DFT results

Formula, Method, "Near-Fermi-level density of states (DOS, window half-width ≈ 0.4 eV) [states/eV per atom]"
rock-salt TiN, PW91, 0.400